Calculated properties

- Ca2La4Co3Ni [Cm]: LDA (remark: doubtful: it includes the strain energy of another functional's geometry) CaLa2Ni2–CaLa2Co2 mixing energy (Cmmm endmembers as reference) -1.222 meV/atom